Computed values

When a surface W atom (bonded to 10 W, and to C and Al of the adsorbate; 0.1 Å above the adsorbate-free surface's top heavy atom; one of 2 alike) beside intact adsorbed AlMe3 on W(110) (clean surface) (surface coverage 0.88 nm⁻²) is calculated with r2SCAN on r2SCAN+rVV10 geometries (remark: at best metastable, as a reacted form is lower), the Bader charge of W (ground state) is 0.02 e and the Bader charge of W (with the core hole, counting its charge) is -0.60 e.
We ran r2SCAN on substitutional Cl on the Se site adjacent to substitutional Re on the W site in 2H-WSe2 (2H stacking, cell parameters taken from experiment, defect charge 0) and found that its Bader charge of W (mean over 2 atoms 2.5 Å from the defect's centre) is 1.13 e, its Bader charge of Se (mean over 3 atoms 2.6 Å from the defect's centre) is -0.49 e, its Bader charge of Se (one atom 3.5 Å from the defect's centre) is -0.54 e, its Bader charge of W (mean over 2 atoms 3.5 Å from the defect's centre) is 1.10 e, its Bader charge of Se (mean over 2 atoms 3.7 Å from the defect's centre) is -0.46 e and its Bader charge of Se (mean over 4 atoms 4.2 Å from the defect's centre) is -0.53 e.
We ran r2SCAN on cleavage through a sheet of W on Co sites in the (111) plane of CoSi2 in Fm-3m (fluorite-type structure, 2.05 W per nm² or 1 per 4 primitive cells of the plane, neutral cell, cut between atomic planes 1.53 Å apart, with Si outermost on both sides, with W on the relaxed surface after cleaving) and found that its Bader charge of W is 0.13 e, its shortest W-Si distance is 2.497 Å and its height of W above the outermost host atom is -0.54 Å.
When an W atom inserted into amorphous SiO2 (in the +2 charge state, mean over the most stable site of each cell) is calculated with r2SCAN (remark: a learned potential made the glass), the Bader charge of W is 1.57 e and the net spin moment is 3.5 μB.
We ran r2SCAN on N on S's site next to W on Mo's site in 2H-MoS2 in P63/mmc (2H polytype, at the measured lattice, charge -1, atom: W with 1 N at 2.01 Å and 5 S at 2.41 to 2.42 Å, part of the defect) and found that its Bader charge of W (ground state) is 1.56 e.
We ran r2SCAN on cleavage through a sheet of W on Mo sites in the (100) plane of Mo in Im-3m, No. 229 (2.52 W atoms/nm² (1 per 4 primitive in-plane cells), charge-neutral supercell, cleavage plane between atomic layers 1.58 Å apart, W in the crystal prior to cleavage) (remark: r2SCAN probably overstates the clean faces' magnetism) and found that its Bader charge of W is -0.18 e, its shortest W-Mo distance is 2.731 Å and its expansion normal to the sheet is 0.01 Å.
When a W atom (bonded to O and 4 Cl, and to O of the surface) of intact adsorbed WOCl4 on clean α-Al2O3(0001) surface (surface coverage 0.73 nm⁻²) is calculated with r2SCAN on r2SCAN+rVV10 geometries (remark: partly dissociated, with a bond stretched by over 18%; at best metastable, as a reacted form is lower; a bond of the surface opens; less sure, as electrons probably drifted into a level that the hole pulls down), the Bader charge of W (with the core hole, counting its charge) is 2.38 e and the adsorbate's gain of Bader electrons with the core hole (which overstates the charge transfer) is 0.64.